Q: What does r²SCAN+rVV10 with HSE06 band edges give for an orthorhombic PtGe(101)/tetragonal SrS2(112) Schottky contact (remark: this method failed a lab check: a barrier's change between two metals on one substrate)?
A: The φ_Bn is 1.58 eV and the φ_Bp is 0.80 eV.